crystal	system	method	remark	energy per atom relative to the bulk metal [eV]	binding energy per atom against free atoms (positive if bound) [eV]	energy to split into adsorbed clusters of 2 and 2 atoms [eV]
Ti_4 on clean rutile TiO2(110)	lowest-lying isomer found, unreacted with the support	r2SCAN+rVV10	this method missed its lab check; a larger cell may hold a lower, longer shape; rests on an intact structure that is metastable against reacting with the surface; its magnetic state differs between methods; depends on the slab's thickness	-0.08	4.95	-0.29